First-principles data

Compound & System & Method & Remark & Result \\
\hline
anatase TiO$_{2}$(101) fluorinated to 10.3 F per nm² & ligand transfer F* + AlCl(CH3)2 → CH3* + AlFCl(CH3), which hands CH3 to a top Ti atom (originally bonded to 4 O and 2 F), cell area 1.16 nm² & r2SCAN+rVV10 & this method missed its lab check on barriers; a higher saddle may lie on the way; its electronic state is in doubt; the path was followed in a higher electronic state & ΔE‡ relative to the adsorbed state 0.61 eV \\
clean InAs(111)B-(2×2) surface & reaction Ga(CH3)3(g) → Ga(CH3)2* + CH3* (dissociative adsorption) at two atoms of one trimer (bare As and bare As), surface supercell of 1.92 nm² & HSE06-D3(BJ)//r2SCAN+rVV10 & r2SCAN+rVV10 missed its lab check on barriers & transition-state energy relative to the adsorbed state 1.59 eV; apparent barrier referenced to separated reactants 0.79 eV; energetic span δE, max(E$_{j}$ − E$_{i}$) with state j after state i 1.59 eV \\
β-Si$_{3}$N$_{4}$(0001) at surface densities of 6.0 F nm⁻² and 6.0 NH nm⁻² & etch step (*N)2SiF2 + CH3F(g) → (*N)SiF3 + *N(CH3) (CH3F breaking the Si-N back bond; once the site has reacted with 1 HF; the site also has a dative bond to *NH2), in-plane cell area of 1.50 nm² & rev-vdW-DF2//r2SCAN+rVV10 & r2SCAN+rVV10 missed its lab check on barriers & intrinsic activation barrier (referenced to the adsorbed reactants) 2.27 eV; ΔE‡ measured from the separated reactants 2.02 eV; reverse activation energy 1.68 eV; overall barrier height (largest energy of any state relative to any preceding state) 2.27 eV \\
amorphous SiO$_{2}$ surface bearing 1.4 free OH groups per square nanometer & etch step (*O)2SiF2 + H2O(g) → (*O)SiF2(OH) + *OH (H2O breaking the Si-O back bond; once the site has reacted with 1 HF), site: Si, initial bonds: F 1.58 Å, F 1.58 Å, O 1.59 Å, O 1.61 Å, bond broken: 1.61 Å, cell area: 1.45 nm² & r2SCAN+rVV10 & this method missed its lab check on barriers; one patch of a glass that a learned potential made; one site of one small amorphous model; the surface is metastable, as it has a lower form & intrinsic activation barrier (referenced to the adsorbed reactants) 1.19 eV; ΔE‡ measured from the separated reactants 0.67 eV; reverse activation energy 1.50 eV; overall barrier height (largest energy of any state relative to any preceding state) 1.19 eV \\
H/Ge(111) at a coverage of one H on every top-layer Ge atom & etch step (*Ge)SiF3 + HF(g) → *GeH + SiF4(g) (HF breaking the last Si-Ge back bond), in-plane cell area of 1.25 nm² & HSE06-D3(BJ)//r2SCAN+rVV10 & r2SCAN+rVV10 missed its lab check on barriers & intrinsic activation barrier (referenced to the adsorbed reactants) 1.59 eV; ΔE‡ measured from the separated reactants 1.38 eV; reverse activation energy relative to the adsorbed products 2.48 eV \\
amorphous Y$_{2}$Si$_{2}$O$_{7}$ network & reaction Si-O + NH3 → Si-NH2 + H-O of one molecule with one Si-O bond, at one 1.61 Å bond between the attacked Si (bonded to 4 O) and the leaving O (bonded to 1 Si and 2 Y, at 88° and 141° to the bond), selected for its low transition state & rev-vdW-DF2 on r2SCAN+rVV10 geometries & barely checked against measurements; a learned potential made the glass; other bonds change too; probably about 0.2 eV too low, to judge by coupled cluster on molecules; the search is unsure in glasses with a metal; the highest of 2 saddles; includes the molecule's move from another atom, where it may react more easily; the attacked bond doesn't fully break & energy barrier relative to the most stable pre-reaction complex at the bond 1.05 eV \\
bare Nb(110) & reaction SiH2Cl2 → SiH2Cl* + Cl* (dissociative adsorption), 1.23 nm² cell & r2SCAN+rVV10 & this method missed its lab check on barriers; no saddle was found & barrier height with respect to the start of the path 0.00 eV \\
OH- and H-capped Si$_{0.5}$Ge$_{0.5}$(100) (OH on the Si, H on the Ge of each dimer, on alternate sides of the row) & reaction O-H* + TiCl4 → O-TiCl3* + HCl (first ligand exchange), surface supercell of 1.22 nm² & rev-vdW-DF2//r2SCAN+rVV10 & r2SCAN+rVV10 missed its lab check on barriers; one random arrangement of the alloy & transition-state energy relative to the adsorbed state 0.50 eV; apparent barrier referenced to separated reactants -0.23 eV; reverse activation energy from the adsorbed products 0.36 eV; overall energy barrier including desorption (largest rise from any state to a later one) 0.50 eV \\
fluorinated wurtzite ZnO(10-10), with 11.9 F per nm² & ligand transfer F* + Zn(acac)2 → acac* + ZnF(acac), which hands acac to a top Zn atom (originally bonded to 4 F and 1 O), 1.34 nm² cell & rev-vdW-DF2//r2SCAN+rVV10 & r2SCAN+rVV10 missed its lab check on barriers; a higher saddle may lie on the way; a lower path may exist; crowded by its periodic images; the saddle may be that of another motion; the surface is metastable, as it has a lower form & ΔE‡ relative to the adsorbed state 0.78 eV; energy of the TS referenced to the separated reactants -0.42 eV; reverse activation energy from the adsorbed products 0.85 eV \\
α-AlF$_{3}$(01$\bar{1}$2) plus one AlF$_{3}$ unit & ligand transfer F* + SiI(CH3)3 → I* + SiF(CH3)3, which hands I to the added Al atom (originally bonded to 5 F), cell area 1.92 nm² & rev-vdW-DF2//r2SCAN+rVV10 & r2SCAN+rVV10 missed its lab check on barriers; a higher saddle may lie on the way; a lower path may exist; the barrier may be largely the molecule's release from another site & ΔE‡ relative to the adsorbed state 1.69 eV; energy of the TS referenced to the separated reactants 0.82 eV; reverse activation energy from the adsorbed products 1.39 eV \\
clean (001) facet of m-WO$_{3}$ & etch step CF4(g) → CF3 (on 1 O) + F (on 1 W) (CF4 breaking its C-F bond), cell area 1.08 nm² & rev-vdW-DF2//r2SCAN+rVV10 & not checked against measurements; a lower path may exist & ΔE‡ relative to the adsorbed state 2.49 eV; energy of the TS referenced to the separated reactants 2.24 eV; E$_{a}$,reverse relative to an intermediate 2.59 eV; highest overall barrier between any state and a later state on the energy profile 2.49 eV \\
amorphous SrTiO$_{3}$ network & reaction Ti-O + H2 → Ti-H + H-O of one molecule with one Ti-O bond, reaction at the bond whose TS lies lowest of those examined & r2SCAN on r2SCAN+rVV10 geometries & barely checked against measurements; a learned potential made the glass; probably about 0.2 eV too low, to judge by coupled cluster on molecules; the search is unsure in glasses with a metal; reducing the cations instead may be far more favourable; the attacked bond doesn't fully break; includes the molecule's move from another atom, where it may react more easily & energy barrier relative to the most stable pre-reaction complex at the bond 0.43 eV \\
hydroxylated monoclinic HfO2(-111), with 2.3 terminal OH and 2.3 bridging OH per nm² & reaction O-H* + VOCl3 → O-VOCl2* + HCl (first ligand exchange), 1.31 nm² cell & r2SCAN+rVV10 & this method missed its lab check on barriers; a lower path may exist; the products lie above the transition state; the saddle covers only part of the step; the saddle may be that of another motion & barrier height with respect to the start of the path 0.11 eV; apparent barrier referenced to separated reactants -1.18 eV \\
Si-rich hydrogenated amorphous silicon nitride (a-SiN:H, 13 at.% H, Si$_{52}$N$_{56}$H$_{16}$ supercell) & reaction Si-H + NH3 → Si-NH2 + H2 of one molecule with one Si-H bond, at one 1.48 Å Si–H bond selected for a low transition-state energy, attacked Si coordinated by 1 H and 3 N, leaving H by 1 Si & r2SCAN on r2SCAN+rVV10 geometries & barely checked against measurements; the glass is a bond-switching model; other bonds change too; probably about 0.2 eV too low, to judge by coupled cluster on molecules; includes the molecule's move from another atom, where it may react more easily; a higher saddle may lie on the way & energy barrier relative to the most stable pre-reaction complex at the bond 1.38 eV \\
hydroxylated rutile SnO$_{2}$ (110) surface with terminal and bridging OH densities of 4.7 and 4.7 nm⁻² respectively & reaction OH* + AcOH → OAc* + H2O (surface group's replacement), surface supercell of 1.29 nm² & rev-vdW-DF2//r2SCAN+rVV10 & not checked against measurements; sensitive to the slab's thickness & transition-state energy relative to the adsorbed state 0.99 eV; apparent barrier referenced to separated reactants 0.30 eV; reverse activation energy from the adsorbed products 0.63 eV \\
amorphous GeS$_{2}$ network & reaction Ge-S + HBr → Ge-Br + H-S of one molecule with one Ge-S bond, local geometry of one site selected for a low transition state: Ge–S 2.35 Å, Ge–S–Ge 83°, 2 S nearest neighbours at the attacked Ge, 2 Ge at the leaving S & r2SCAN+rVV10 & barely checked against measurements; a learned potential made the glass; probably about 0.2 eV too low, to judge by coupled cluster on molecules; next to no barrier is left with zero-point energy & energy barrier relative to the most stable pre-reaction complex at the bond 0.03 eV \\
α-Al$_{2}$O$_{3}$(0001) hydroxylated to 15.3 bridging OH/nm² & reaction O-H* + InEt3 → O-InEt2* + C2H6 (first ligand exchange), simulation cell of area 1.37 nm² & RPBE//r2SCAN+rVV10 & r2SCAN+rVV10 missed its lab check on barriers & transition-state energy above the adsorbed reactants 1.18 eV; E(TS) − E(separated reactants) 1.50 eV; reverse activation energy relative to the adsorbed products 1.88 eV; overall energy barrier including desorption (largest rise from any state to a subsequent one) 1.50 eV \\
amorphous Y$_{2}$O$_{3}$ network & reaction Y-O + H2 → Y-H + H-O of one molecule with one Y-O bond, one bond selected for low E$_{TS}$, r = 2.29 Å, CN(attacked Y) = 6 O, CN(leaving O) = 3 Y, θ(Y–O–Y) = 104° and 151° relative to the bond & r2SCAN on r2SCAN+rVV10 geometries & barely checked against measurements; a learned potential made the glass; probably about 0.2 eV too low, to judge by coupled cluster on molecules; the search is unsure in glasses with a metal; includes the molecule's move from another atom, where it may react more easily; next to no barrier is left with zero-point energy; the attacked bond doesn't fully break & energy barrier relative to the most stable pre-reaction complex at the bond 0.03 eV \\
unpassivated Co(0001) surface & reaction F* + H* → HF (ligand's removal by adsorbed hydrogen; following HF → F* + H*), surface supercell of 0.84 nm² & r2SCAN+rVV10 & not checked against measurements & E$_{act}$ 1.78 eV; reverse activation energy from the adsorbed products 0.52 eV \\
β-phase ZrF$_{4}$($\bar{1}$11) & ligand transfer F* + SOCl2 → Cl* + SOFCl, which hands Cl to a top Zr atom (originally bonded to 6 F), cell area 1.80 nm² & RPBE//r2SCAN+rVV10 & r2SCAN+rVV10 missed its lab check on barriers; the barrier may be largely the molecule's release from another site & ΔE‡ relative to the adsorbed state 1.06 eV; energy of the TS referenced to the separated reactants 1.54 eV; reverse activation energy from the adsorbed products -0.03 eV \\
Cl-terminated Si(100)-(2×1), one Cl per dimer atom & etch step Cl(g) → Cl (on its neighbour Si), with none of the surface's bonds parted (the first reaction of Cl• near the C-Si back bond of (*Si)2(*SiCl)CCl; C in place of the reacting Si atom), cell area 1.18 nm² & rev-vdW-DF2//r2SCAN+rVV10 & r2SCAN+rVV10 missed its lab check on barriers; a structure isn't fully relaxed; another bond may react more easily; its electronic state is in doubt; semilocal DFT tends to lower or remove radicals' barriers; the etchant has already bound at the start; the saddle may be that of another motion & reaction barrier with respect to the path's starting point 0.06 eV \\
hydroxylated β-Ga$_{2}$O$_{3}$(010) with 5.8 terminal and 5.8 bridging OH/nm² & reaction O-H* + SnI4 → O-SnI3* + HI (first ligand exchange), surface supercell of 1.37 nm² & RPBE//r2SCAN+rVV10 & r2SCAN+rVV10 missed its lab check on barriers; a higher saddle may lie on the way & E$_{act}$, greatest rise from an energy minimum to a first-order saddle point 0.93 eV; barrier of the reverse reaction, largest rise from a local minimum to a saddle point 0.19 eV \\
hydroxylated (0001) slab of hexagonal La$_{2}$O$_{3}$ bearing 10.0 OH per square nanometer of surface & reaction OH* + MeOH → OMe* + H2O (surface group's replacement), surface supercell of 1.20 nm² & RPBE//r2SCAN+rVV10 & not checked against measurements; a higher saddle may lie on the way; the barrier may be largely the molecule's release from another site; the saddle covers only part of the step & transition-state energy relative to the adsorbed state 0.59 eV; apparent barrier referenced to separated reactants 0.31 eV; reverse activation energy from the adsorbed products 0.14 eV; overall energy barrier including desorption (largest rise from any state to a later one) 0.59 eV \\
clean GaAs(110) & reaction SiH4(g) → SiH3* + H* (dissociative adsorption; SiH3 goes to the As atom and H to the Ga atom) at two top atoms that face each other across a trough (bare Ga and bare As), 1.35 nm² cell & HSE06-D3(BJ)//r2SCAN+rVV10 & r2SCAN+rVV10 missed its lab check on barriers & transition-state energy relative to the adsorbed state 0.47 eV; apparent barrier referenced to separated reactants 0.01 eV; reverse activation energy 0.43 eV; energetic span δE, max(E$_{j}$ − E$_{i}$) with state j after state i 0.47 eV \\
H-passivated InN(0001), except at the reaction site & reaction GeH4(g) + NH2* → NH(GeH3)* + H2(g) (exchange with a surface group; the two bonds swap partners) at a surface In atom, H-covered to 0.75 monolayer, next to an H-covered In, 1.30 nm² periodic surface cell & ωB97M-V//r2SCAN+rVV10 & not checked against measurements; a lower path may exist; the saddle may be that of another motion; the surface rearranged as it relaxed & E$_{a}$ (relative to an intermediate) 1.51 eV; apparent barrier referenced to separated reactants 0.51 eV; barrier for the back reaction out of an intermediate 1.29 eV \\
Re(0001) with 3.8 Br per nm² on its terrace & etch step *ReBr3 + *Br → ReBr4(g) (the Re is an adatom, and takes Br from the terrace), 1.05 nm² cell & RPBE//r2SCAN+rVV10 & not checked against measurements; a structure isn't fully relaxed; other bonds change too & E$_{act}$ 0.36 eV \\
TaN(0001) (θ phase), NH-terminated with every next-layer N site filled by NH & reaction N-H* + Hf(NMe2)4 → N-Hf(NMe2)3* + HNMe2 (first ligand exchange), surface supercell of 0.89 nm² & RPBE//r2SCAN+rVV10 & r2SCAN+rVV10 missed its lab check on barriers; a higher saddle may lie on the way; crowded by its periodic images; its electronic state is in doubt & transition-state energy relative to the adsorbed state 2.23 eV; apparent barrier referenced to separated reactants 3.11 eV; reverse activation energy from the adsorbed products 0.34 eV \\
amorphous HfOF2 & ligand transfer F* + AlCl(CH3)2 → Cl* + AlF(CH3)2, which hands Cl to a top Hf atom (originally bonded to 6 F), 1.39 nm² cell & ωB97M-V//r2SCAN+rVV10 & r2SCAN+rVV10 missed its lab check on barriers; a lower path may exist; one site of one small amorphous model; the barrier may be largely the molecule's release from another site & ΔE‡ relative to the adsorbed state 1.06 eV; energy of the TS referenced to the separated reactants -0.96 eV; reverse activation energy from the adsorbed products 1.19 eV; overall barrier including desorption (largest rise from any state to a later one) 2.19 eV \\
bare (111) surface of cubic bixbyite In$_{2}$O$_{3}$ & etch step CH2F2(g) → CH2F (on 1 O) + F (on 2 In) (CH2F2 breaking its C-F bond), in-plane cell area of 1.78 nm² & rev-vdW-DF2//r2SCAN+rVV10 & not checked against measurements & intrinsic activation barrier (referenced to the adsorbed reactants) 1.58 eV; ΔE‡ measured from the separated reactants 1.03 eV; reverse activation energy 2.97 eV \\
unpassivated Cu(100) surface & reaction H2 → H* + H* (dissociative adsorption), surface supercell of 1.01 nm² & rev-vdW-DF2//r2SCAN+rVV10 & r2SCAN+rVV10 missed its lab check on barriers & transition-state energy relative to the adsorbed state 0.39 eV; apparent barrier referenced to separated reactants 0.44 eV; reverse activation energy 0.75 eV; energetic span δE, max(E$_{j}$ − E$_{i}$) with state j after state i 0.44 eV \\
amorphous TiSi$_{2}$O$_{6}$ network & reaction Si-O + NH3 → Si-NH2 + H-O of one molecule with one Si-O bond, scission of a representative 1.63 Å bond, with 4 O around the attacked silicon and 2 Si subtending 126° at the leaving oxygen & rev-vdW-DF2 on r2SCAN+rVV10 geometries & barely checked against measurements; a learned potential made the glass; other bonds change too; probably about 0.2 eV too low, to judge by coupled cluster on molecules; the search is unsure in glasses with a metal; includes the molecule's move from another atom, where it may react more easily & energy barrier relative to the most stable pre-reaction complex at the bond 2.23 eV \\
otherwise uncovered (11$\bar{2}$0) surface of GaN & reaction H2(g) + C2H5* → H* + C2H6(g) (exchange with a surface group; the molecule's H atom bonds to the surface group's C atom, and the rest of the molecule stays on the surface) at a surface Ga atom, next to an H-covered N atom, in-plane cell area 1.14 nm² & HSE06-D3(BJ)//r2SCAN+rVV10 & not checked against measurements & transition-state energy relative to the adsorbed state 1.11 eV; apparent barrier referenced to separated reactants 0.90 eV; reverse activation energy from the adsorbed products 1.04 eV; overall energy barrier including desorption (largest rise from any state to a later one) 1.11 eV \\